Computed values

We ran ωB97M-V/SMD//B3LYP-D4 on the acid hydrolysis of the Si–Si bond in the silicon cluster model Si(SiH3)2F-SiH3 by H3O⁺ in aqueous solution (3 extra explicit H2O, [etchant] = 1 M, associative pathway) (remark: this method missed its lab check; a structure keeps a stray imaginary mode; probably too high, as the hydronium must stay beside the bond) and found that its ΔG(INT) vs. separated reactants (adduct, 25 °C) is 90.7 kJ mol⁻¹.
When the reaction O-In(acac)2* + H2O → O-In(OH)(acac)* + Hacac (co-reactant's ligand exchange; following O-H* + In(acac)3 → O-In(acac)2* + Hacac; the grafted In is bonded to one O and two OH of the surface) on hydroxylated (010) surface of β-Ga2O3 with terminal and bridging OH densities of 5.8 and 5.8 nm⁻², respectively (lateral cell area of 1.37 nm²) is calculated with r²SCAN+rVV10 (remark: not checked against measurements; the reference surface relaxed to a lower form), the adsorption energy of the reactant before it reacts (negative values mean binding) is -1.04 eV, the energy change on going from the separated reactants to the separated products is 0.63 eV, the best-site reaction energy including product desorption, from separated reactants to separated products (best of the sites found) is 0.14 eV, the reaction energy from separated reactants to adsorbed products, before desorption is 0.36 eV and the desorption energy of the gaseous product is 0.27 eV.
When YMg2Cu9 (P63/mmc) (r2SCAN structure) is calculated with r²SCAN + spin-orbit coupling, the Sharvin conductance per unit area through the (0001) plane is 0.757 ×10¹⁵ S/m², the Sharvin conductance per unit area through the (10-10) plane is 0.421 ×10¹⁵ S/m², the Sharvin conductance per unit area through the (11-20) plane is 0.434 ×10¹⁵ S/m² and the Sharvin conductance per unit area through the (10-11) plane is 0.460 ×10¹⁵ S/m².
When hydrolytic cleavage of the zirconium–oxygen bond of the ZrO2 model compound Zr(OH)3-OZr(OH)3 by H3O⁺ in aqueous acid (1 extra explicit H2O, 1 M etchant, hydrolysis) is calculated with ωB97M-V/SMD//B3LYP-D4 (remark: this method missed its lab check; includes the metal's uptake of water; the metal may hold too few waters; with so few waters the separated reactants lie too high, so the etchant seems too reactive; forms with a further bridge, which can be much lower, were left out), the ΔE‡ for Zr–O cleavage relative to separated reactants is -89.3 kJ mol⁻¹ and the Eel(product complex) − Eel(separated reactants) is -90.2 kJ mol⁻¹.